formula  space group  case  functional  phonon thermal conductivity along the c axis at 300 K from r2SCAN Boltzmann transport calculations [W m-1 K-1]  observed
BiSbTe$_3$  P2$_1$/m  temperature: 300  r2SCAN+rVV10  0.59  BiSbTe3 (R-3m): thermal conductivity = 1 W/(m K) (lattice part, p-type)
half-Heusler ZrRuTe  -  temperature: 300  r2SCAN+rVV10  19.35  -